NaBaIrF6 (sodium barium iridium fluoride) (P312) by r2SCAN shifted to the HSE06 gap -> onset of direct absorption at 1 per μm 4.79 eV, calculated onset above band gap 0.06 eV, onset of direct absorption at 10 per μm 7.55 eV, direct absorption at 589 nm 0.00 per μm, efficiency of an ideal solar cell 0.5 μm thick by direct absorption 0.0 %
C12H44Cl6N6O4 (P-1) by r2SCAN+rVV10 shifted to the HSE06 gap -> onset of direct absorption at 1 per μm 6.85 eV, calculated onset above band gap 0.12 eV, onset of direct absorption at 10 per μm 7.34 eV, direct absorption at 589 nm 0.00 per μm, efficiency of an ideal solar cell 0.5 μm thick by direct absorption 0.0 %
Ni2Ge(BO3)2 (R-3) by r2SCAN+U+rVV10 shifted to the HSE06 gap -> onset of direct absorption at 1 per μm 4.03 eV, calculated onset above band gap 0.04 eV, onset of direct absorption at 10 per μm 4.15 eV, direct absorption at 589 nm 0.00 per μm, efficiency of an ideal solar cell 0.5 μm thick by direct absorption 0.0 %
PmBN2 (R-3c) by r2SCAN shifted to the HSE06 gap (remark: 4f levels left out) -> onset of direct absorption at 1 per μm 3.48 eV, calculated onset above band gap 0.21 eV, onset of direct absorption at 10 per μm 4.27 eV, direct absorption at 589 nm 0.00 per μm, efficiency of an ideal solar cell 0.5 μm thick by direct absorption 1.4 %
C12H19BiCl2N2 (P-1) by r2SCAN shifted to the HSE06 gap with spin–orbit coupling -> onset of direct absorption at 1 per μm 4.38 eV, calculated onset above band gap 0.00 eV, onset of direct absorption at 10 per μm 4.43 eV, direct absorption at 589 nm 0.00 per μm, efficiency of an ideal solar cell 0.5 μm thick by direct absorption 0.0 %
Er2B2O5Cl2 (Pbam) by r2SCAN shifted to the HSE06 gap (remark: 4f levels left out) -> onset of direct absorption at 1 per μm 7.01 eV, calculated onset above band gap 0.39 eV, onset of direct absorption at 10 per μm 7.38 eV, direct absorption at 589 nm 0.00 per μm, efficiency of an ideal solar cell 0.5 μm thick by direct absorption 0.0 %
LiUNbO6 (lithium uranium niobium oxide) (P21/c) by r2SCAN shifted to the HSE06 gap -> onset of direct absorption at 1 per μm 4.01 eV, calculated onset above band gap 0.27 eV, onset of direct absorption at 10 per μm 4.21 eV, direct absorption at 589 nm 0.00 per μm, efficiency of an ideal solar cell 0.5 μm thick by direct absorption 0.0 %
RaSrTa2O7 (radium strontium tantalum oxide) (Immm) by r2SCAN shifted to the HSE06 gap -> onset of direct absorption at 1 per μm 4.78 eV, calculated onset above band gap 1.05 eV, onset of direct absorption at 10 per μm 5.01 eV, direct absorption at 589 nm 0.00 per μm, efficiency of an ideal solar cell 0.5 μm thick by direct absorption 0.0 %
BaCu2(TeO3)2Cl2 (P21) by r2SCAN shifted to the HSE06 gap -> onset of direct absorption at 1 per μm 3.38 eV, calculated onset above band gap 0.00 eV, onset of direct absorption at 10 per μm 3.70 eV, direct absorption at 589 nm 0.00 per μm, efficiency of an ideal solar cell 0.5 μm thick by direct absorption 1.8 %
NiO2 (nickel oxide) (P63/mmc) by r2SCAN+U+rVV10 shifted to the HSE06 gap -> onset of direct absorption at 1 per μm 2.87 eV, calculated onset above band gap 0.16 eV, onset of direct absorption at 10 per μm 3.14 eV, direct absorption at 589 nm 0.00 per μm, efficiency of an ideal solar cell 0.5 μm thick by direct absorption 5.6 %
SrCaPCl (P3m1) by r2SCAN+rVV10 shifted to the HSE06 gap -> onset of direct absorption at 1 per μm 2.79 eV, calculated onset above band gap 0.06 eV, onset of direct absorption at 10 per μm 2.98 eV, direct absorption at 589 nm 0.00 per μm, efficiency of an ideal solar cell 0.5 μm thick by direct absorption 7.0 %
C7H10N2O (Pca21) by r2SCAN+rVV10 shifted to the HSE06 gap -> onset of direct absorption at 1 per μm 4.03 eV, calculated onset above band gap 0.07 eV, onset of direct absorption at 10 per μm 4.25 eV, direct absorption at 589 nm 0.00 per μm, efficiency of an ideal solar cell 0.5 μm thick by direct absorption 0.0 %
C11H17CoNO7S2 (C2/c) by r2SCAN+rVV10 shifted to the HSE06 gap -> onset of direct absorption at 1 per μm 3.48 eV, calculated onset above band gap 0.00 eV, onset of direct absorption at 10 per μm 3.82 eV, direct absorption at 589 nm 0.00 per μm, efficiency of an ideal solar cell 0.5 μm thick by direct absorption 0.9 %
C14H14O3 (P21) by r2SCAN+rVV10 shifted to the HSE06 gap -> onset of direct absorption at 1 per μm 3.90 eV, calculated onset above band gap 0.09 eV, onset of direct absorption at 10 per μm 3.90 eV, direct absorption at 589 nm 0.00 per μm, efficiency of an ideal solar cell 0.5 μm thick by direct absorption 0.1 %
Fe2Ti2O7 (iron titanium oxide) (C2/m) by r2SCAN+U shifted to the HSE06 gap -> onset of direct absorption at 1 per μm 3.81 eV, calculated onset above band gap 0.15 eV, onset of direct absorption at 10 per μm 4.13 eV, direct absorption at 589 nm 0.00 per μm, efficiency of an ideal solar cell 0.5 μm thick by direct absorption 0.3 %
CsZnScF6 (Imma) by r2SCAN shifted to the HSE06 gap -> onset of direct absorption at 1 per μm 7.48 eV, calculated onset above band gap 0.26 eV, onset of direct absorption at 10 per μm 8.43 eV, direct absorption at 589 nm 0.00 per μm, efficiency of an ideal solar cell 0.5 μm thick by direct absorption 0.0 %